(110) tetragonal Co₄FeGa₃ surface (P4/mmm, no. 123)
functional: PET-MAD, on structures that it relaxed and DFT didn't
remark: on (110), next to Co, Fe and Ga
MLIP energy of adjacent coadsorbed N₂ fragments (MLIP-relaxed structures): -1.26 eV